Simulation summary

According to transition-state theory on ωB97M-V//r2SCAN+rVV10, the reaction O-H* + butanal → O-(butanal·H)* on amorphous HfO2 with 6.7 OH/nm² (1.19 nm² cell, gas at 10 Pa) (remark: r2SCAN+rVV10 missed its lab check on sticking probabilities; includes a surface proton's move; one patch of a glass that a learned potential made; other bonds change too; the product can fall back, so it assumes a further step that takes 1 s; with estimated vibrations) has a log10 of the net turnover frequency in s⁻¹ at 150 °C, neglecting competing reactions of -8.1, a log10 of the net turnover frequency in s⁻¹ at 250 °C, neglecting competing reactions of -8.6, a log10 of the net turnover frequency in s⁻¹ at 350 °C, neglecting competing reactions of -9.4 and a log10 of the net turnover frequency in s⁻¹ at 450 °C, neglecting competing reactions of -10.0.

At the transition-state theory on r2SCAN+rVV10 level, the reaction MoOCl3* + H2 → MoHOCl2* + HCl on amorphous Al2O3 with 7.2 OH per nm², carrying the product of O-H* + MoOCl4 → O-MoOCl3* + HCl (1.11 nm² cell, gas at 10 Pa) (remark: not checked against measurements; one patch of a glass that a learned potential made; the slab has a lower form) shows a log10 of the net turnover frequency in s⁻¹ at 150 °C, neglecting competing reactions of -9.2, a log10 of the net turnover frequency in s⁻¹ at 250 °C, neglecting competing reactions of -7.0, a log10 of the net turnover frequency in s⁻¹ at 350 °C, neglecting competing reactions of -5.5 and a log10 of the net turnover frequency in s⁻¹ at 450 °C, neglecting competing reactions of -4.4.

According to transition-state theory on r2SCAN+rVV10, the reaction MoO2Br2 → MoO2Br* + Br* on amorphous TiO2 with 4.1 OH/nm² (1.46 nm² cell, gas at 10 Pa) (remark: this method missed its lab check on sticking probabilities; one patch of a glass that a learned potential made; the product can fall back, so it assumes a further step that takes 1 s; the saddle may be that of another motion; with estimated vibrations) has a log10 of the net turnover frequency in s⁻¹ at 150 °C, neglecting competing reactions of -1.5, a log10 of the net turnover frequency in s⁻¹ at 250 °C, neglecting competing reactions of -3.2, a log10 of the net turnover frequency in s⁻¹ at 350 °C, neglecting competing reactions of -5.0 and a log10 of the net turnover frequency in s⁻¹ at 450 °C, neglecting competing reactions of -6.2.

At the transition-state theory on optB88-vdW//r2SCAN+rVV10 level, the reaction HfCp2Me2 → Hf(C5H5)2Me* + Me* (HfCp2Me2 = bis(cyclopentadienyl)dimethylhafnium) at a full inhibitor layer of butylphosphonic acid (bound by BuPO3H2 → PC4H10O3* + ½ H2; 5.4 per nm²), less one molecule per cell, on pristine W(110) (1.48 nm² cell, gas at 10 Pa) (remark: not checked against measurements; from a constrained structure, not a true saddle; its electronic state is in doubt; the final products' energy is unknown; the inhibitors move aside, over an unknown barrier; the reference layer relaxed to a lower form; with estimated vibrations) shows a log10 of the net turnover frequency in s⁻¹ at 150 °C, neglecting competing reactions of -67.6, a log10 of the net turnover frequency in s⁻¹ at 250 °C, neglecting competing reactions of -55.4 and a log10 of the net turnover frequency in s⁻¹ at 350 °C, neglecting competing reactions of -47.1.

At the transition-state theory on ωB97M-V//r2SCAN+rVV10 level, the reaction O-H* + Ru(C6H6)(chd) → O-Ru(chd)(C6H6·H)* (Ru(C6H6)(chd) = (benzene)(1,3-cyclohexadiene)ruthenium) on amorphous SiO2 with 4.1 OH per nm² (1.45 nm² cell, gas at 10 Pa) (remark: r2SCAN+rVV10 missed its lab check on sticking probabilities; a lower path may exist; one patch of a glass that a learned potential made; the product can fall back, so it assumes a further step that takes 1 s; the slab has a lower form; with estimated vibrations) shows a log10 of the net turnover frequency in s⁻¹ at 150 °C, neglecting competing reactions of -15.1, a log10 of the net turnover frequency in s⁻¹ at 250 °C, neglecting competing reactions of -14.7, a log10 of the net turnover frequency in s⁻¹ at 350 °C, neglecting competing reactions of -14.8 and a log10 of the net turnover frequency in s⁻¹ at 450 °C, neglecting competing reactions of -14.8.

At the transition-state theory on r2SCAN+rVV10 level, the reaction [C4H7O]* + Ru(EtCp)2 → EtCp* + [C4H7O]Ru(EtCp)* (Ru(EtCp)2 = bis(ethylcyclopentadienyl)ruthenium) at a full inhibitor layer of butanal (bound by butanal → C4H7O* + ½ H2; 6.1 per nm²) on pristine Co(0001) (1.47 nm² cell, gas at 10 Pa) (remark: not checked against measurements; a structure isn't fully relaxed; a surface atom is drawn up, over an unknown barrier; from a constrained structure, not a true saddle; the final products' energy is unknown; with estimated vibrations) shows a log10 of the net turnover frequency in s⁻¹ at 150 °C, neglecting competing reactions of -97.4, a log10 of the net turnover frequency in s⁻¹ at 250 °C, neglecting competing reactions of -79.0 and a log10 of the net turnover frequency in s⁻¹ at 350 °C, neglecting competing reactions of -66.5.

According to transition-state theory on optB88-vdW//r2SCAN+rVV10, the reaction MoO2Cl2 → MoO2Cl* + Cl* at a full inhibitor layer of bis(dimethylamino)dimethylsilane (bound by SiMe2(NMe2)2 → SiC6H17N2* + ½ H2; 1.2 per nm²) on pristine Pt(111) (1.67 nm² cell, gas at 10 Pa) (remark: not checked against measurements; from a constrained structure, not a true saddle; the product can fall back, so it assumes a further step that takes 1 s; with estimated vibrations) has a log10 of the net turnover frequency in s⁻¹ at 250 °C, neglecting competing reactions of 4.2, a log10 of the net turnover frequency in s⁻¹ at 400 °C, neglecting competing reactions of 2.0 and a log10 of the net turnover frequency in s⁻¹ at 550 °C, neglecting competing reactions of -0.7.

According to transition-state theory on rev-vdW-DF2//r2SCAN+rVV10, the reaction [C8H17S]* + Mo(CO)6 → [C8H17S]Mo(CO)5* + CO at a full inhibitor layer of 1-octanethiol (bound by OctSH → C8H17S* + ½ H2; 5.9 per nm²) on bare Mo(110) (1.54 nm² cell, gas at 10 Pa) (remark: not checked against measurements; a higher saddle may lie on the way; from a constrained structure, not a true saddle; other bonds change too; the top may be a constrained point on the way into the layer; with estimated vibrations) has a log10 of the net turnover frequency in s⁻¹ at 150 °C, neglecting competing reactions of -41.2, a log10 of the net turnover frequency in s⁻¹ at 250 °C, neglecting competing reactions of -34.1 and a log10 of the net turnover frequency in s⁻¹ at 350 °C, neglecting competing reactions of -29.1.

At the transition-state theory on r2SCAN+rVV10 level, the reaction [CH2S]H* + RuO4 → [CH2S]ORuO2(OH)* at a full inhibitor layer of methanethiol (bound by MeSH → CH3S* + ½ H2; 6.1 per nm²) on bare Cu(111) (1.48 nm² cell, gas at 10 Pa) (remark: not checked against measurements; the adsorbed precursor is ionized, so this holds only at about one per cell; with estimated vibrations) shows a log10 of the net turnover frequency in s⁻¹ at 150 °C, neglecting competing reactions of -0.7, a log10 of the net turnover frequency in s⁻¹ at 250 °C, neglecting competing reactions of -0.5 and a log10 of the net turnover frequency in s⁻¹ at 350 °C, neglecting competing reactions of -0.5.

According to transition-state theory on HSE06-D3(BJ)//r2SCAN+rVV10, the reaction NH2* + EtOH → OEt* + NH3 (EtOH = ethanol) on AlN(0001) with a mixed 3:1 NH2:NH3 termination, one group on every top Al atom (1.00 nm² cell, gas at 10 Pa) (remark: r2SCAN+rVV10 missed its lab check on sticking probabilities; an unconfirmed saddle; the polar slab has an unscreened field; with estimated vibrations) has a log10 of the net turnover frequency in s⁻¹ at 150 °C, neglecting competing reactions of -31.2, a log10 of the net turnover frequency in s⁻¹ at 250 °C, neglecting competing reactions of -25.4, a log10 of the net turnover frequency in s⁻¹ at 350 °C, neglecting competing reactions of -21.5 and a log10 of the net turnover frequency in s⁻¹ at 450 °C, neglecting competing reactions of -18.7.

According to transition-state theory on r2SCAN+rVV10, the reaction NH2* + APTES → C9H22NO3Si* + NH3 (APTES = (3-aminopropyl)triethoxysilane) on a-Si3N4 with an areal density of 4.3 per nm² for NH2 and 4.3 per nm² for NH (1.16 nm² cell, gas at 10 Pa) (remark: this method missed its lab check on sticking probabilities; crowded by its periodic images; its edge-sharing tetrahedra may be unusually reactive; one patch of a glass that a learned potential made; the slab has a lower form; with estimated vibrations) has a log10 of the net turnover frequency in s⁻¹ at 150 °C, neglecting competing reactions of -7.3, a log10 of the net turnover frequency in s⁻¹ at 250 °C, neglecting competing reactions of -6.4, a log10 of the net turnover frequency in s⁻¹ at 350 °C, neglecting competing reactions of -5.8 and a log10 of the net turnover frequency in s⁻¹ at 450 °C, neglecting competing reactions of -5.4.

According to transition-state theory on optB88-vdW//r2SCAN+rVV10, the reaction Mo(NtBu)2(NMe2)2 → C12H29MoN4* + H* (by C-H scission; Mo(NtBu)2(NMe2)2 = bis(tert-butylimido)bis(dimethylamido)molybdenum) on pristine Ru(0001) (1.57 nm² cell, gas at 10 Pa) (remark: r2SCAN+rVV10 missed its lab check on sticking probabilities; with estimated vibrations) has a log10 of the net turnover frequency in s⁻¹ at 150 °C, neglecting competing reactions of 4.2, a log10 of the net turnover frequency in s⁻¹ at 250 °C, neglecting competing reactions of 4.1, a log10 of the net turnover frequency in s⁻¹ at 350 °C, neglecting competing reactions of 4.1 and a log10 of the net turnover frequency in s⁻¹ at 450 °C, neglecting competing reactions of 4.0.

At the transition-state theory on r2SCAN+rVV10 level, the reaction O-[C5H13O2Si]* + Hf(NMe2)4 → O-Hf(NMe2)3* + [C5H13O2Si]NMe2* (Hf(NMe2)4 = tetrakis(dimethylamido)hafnium) at a full inhibitor layer of trimethoxy(propyl)silane (bound by Si(nPr)(OMe)3 + H* → SiC5H13O2* + CH4O; 2.3 per nm²), less one molecule per cell, on hydroxylated monoclinic ZrO2(-111), with 4.5 bridging OH per nm² (1.33 nm² cell, gas at 10 Pa) (remark: not checked against measurements; from a constrained structure, not a true saddle; the product can fall back, so it assumes a further step that takes 1 s; the true top may be higher; with estimated vibrations) shows a log10 of the net turnover frequency in s⁻¹ at 150 °C, neglecting competing reactions of -25.8, a log10 of the net turnover frequency in s⁻¹ at 250 °C, neglecting competing reactions of -20.9 and a log10 of the net turnover frequency in s⁻¹ at 350 °C, neglecting competing reactions of -20.2.

According to transition-state theory on r2SCAN+rVV10, the reaction O-H* + Ru(tmm)(CO)3 → O-Ru(CO)3(tmm·H)* (Ru(tmm)(CO)3 = tricarbonyl(trimethylenemethane)ruthenium) on a-WO3 surface (4.1 OH nm⁻²) representing the native oxide of tungsten (1.46 nm² cell, gas at 10 Pa) (remark: this method missed its lab check on sticking probabilities; one patch of a glass that a learned potential made; the product can fall back, so it assumes a further step that takes 1 s) has a log10 of the net turnover frequency in s⁻¹ at 150 °C, neglecting competing reactions of -3.1, a log10 of the net turnover frequency in s⁻¹ at 250 °C, neglecting competing reactions of -4.4, a log10 of the net turnover frequency in s⁻¹ at 350 °C, neglecting competing reactions of -5.9 and a log10 of the net turnover frequency in s⁻¹ at 450 °C, neglecting competing reactions of -7.0.

According to transition-state theory on optB88-vdW//r2SCAN+rVV10, the reaction Hf(NMe2)4 → C8H23HfN4* + H* (by C-H scission; Hf(NMe2)4 = tetrakis(dimethylamido)hafnium) at a full inhibitor layer of aniline (bound by aniline → C6H6N* + ½ H2; 4.3 per nm²), less one molecule per cell, on pristine NiAl(110) (0.92 nm² cell, gas at 10 Pa) (remark: not checked against measurements; a product has no bond to the surface, and might desorb; assumes that the H is carried off; crowded by its periodic images; with estimated vibrations) has a log10 of the net turnover frequency in s⁻¹ at 150 °C, neglecting competing reactions of -11.3, a log10 of the net turnover frequency in s⁻¹ at 250 °C, neglecting competing reactions of -10.4 and a log10 of the net turnover frequency in s⁻¹ at 350 °C, neglecting competing reactions of -9.8.

According to transition-state theory on optB88-vdW//r2SCAN+rVV10, the reaction Ru(EtCp)2 → C14H17Ru* + H* (by C-H scission, on the surface's metal atoms; Ru(EtCp)2 = bis(ethylcyclopentadienyl)ruthenium) at a full inhibitor layer of hexanethiol (bound by HexSH → C6H13S* + ½ H2; 5.6 per nm²), less one molecule per cell, on pristine TiN(100) (1.78 nm² cell, gas at 10 Pa) (remark: not checked against measurements; from a constrained structure, not a true saddle; the final products' energy is unknown; with estimated vibrations) has a log10 of the net turnover frequency in s⁻¹ at 150 °C, neglecting competing reactions of -29.1, a log10 of the net turnover frequency in s⁻¹ at 250 °C, neglecting competing reactions of -23.7 and a log10 of the net turnover frequency in s⁻¹ at 350 °C, neglecting competing reactions of -20.0.